Calculated properties

| compound | space group | system | method | remark | result | experiment |
|---|---|---|---|---|---|---|
| GaAl2BSb4 | P3m1 | - | GGA-PBEsol | doubtful; metallic, and in good metals electrons carry most of the heat; the lattice part leaves out scattering by electrons, so may be too high | lattice thermal conductivity along the c axis at 300 K 10.90 W/(m K) | - |
| wurtzite zinc(II) sulfide | - | -1.2% [11-20] uniaxial strain | M06-SX | - | calculated smallest direct gap 3.547 eV | unstrained ZnS (2H, P63mc): band gap = 3.91 eV (2 K, gap at Gamma) |